crystal, symmetry, case, functional, result
filled skutterudite Ru4CeSb12, -, -, DFT (r2SCAN), largest site-resolved magnetic moment 1.04 Bohr magnetons; saturation magnetic polarisation J_s 0.00 T; absolute spin polarisation at the Fermi level 0.0 %; ferromagnetic stabilization energy relative to the lowest competing magnetic order -11 meV per magnetic atom
MgP2N4, I-4, -, DFT (r2SCAN), crystallographic density D_x 3.13 g/cm³; E_compound − E_competing phases -75 meV/atom; atomisation energy per atom 4.80 eV per atom
ScYF6, Imma, -, DFT (PBE), net magnetic moment μ 0.00 μB per atom
TaNbS4, P-6m2, -, r²SCAN+rVV10, enthalpy of formation -1.21 eV per atom
Li7SbS2, P3m1, -, hybrid DFT (HSE06), calculated E_g 1.24 eV
PtRb2, P6_3/mmc, -, hybrid DFT (HSE06), calculated E_g 2.10 eV
tetragonal GaPtMn2, I-4m2, -, DFT (r2SCAN), crystallographic density D_x 10.72 g/cm³; E_compound − E_competing phases 16 meV/atom; atomisation energy per atom 4.26 eV per atom; total density of states (TDOS) at E_F 0.46 per eV per atom
D024 Pd3Zr, P6_3/mmc, -, DFT (r2SCAN), crystallographic density D_x 10.65 g/cm³; atomisation energy per atom 5.34 eV per atom; total density of states (TDOS) at E_F 0.19 per eV per atom
RhOsHf2P2, P2_1/m, "wavelength: 633, thickness: 10", "r²SCAN, for the best-conducting or the mean polarisation", lowest plasmon energy (best-conducting or mean polarization) 22.22 eV
VCa2Br2Cl4, C2/m, -, DFT (PBE), net magnetic moment μ 0.33 μB per atom
CuY2As2, P6_3/mmc, -, DFT (r2SCAN), net magnetic moment μ 0.00 μB per atom
elpasolite TiNaK2F6, -, -, DFT (r2SCAN), crystallographic density D_x 3.00 g/cm³; E_compound − E_competing phases -41 meV/atom; atomisation energy per atom 4.62 eV per atom
Ti7Zr2O9, P-62m, -, DFT (PBE), crystallographic density D_x 5.51 g/cm³; E_compound − E_competing phases 36 meV/atom; atomisation energy per atom 6.86 eV per atom; total density of states (TDOS) at E_F 0.10 per eV per atom
FeOCl·H2O, P-1, -, r²SCAN+rVV10, volume 11.4 Å^3/atom
InCsP2O7, P312, -, DFT (r2SCAN), calculated E_g 4.38 eV
AlLiCs2F6, Fm-3m, -, hybrid DFT (HSE06), calculated E_g 9.30 eV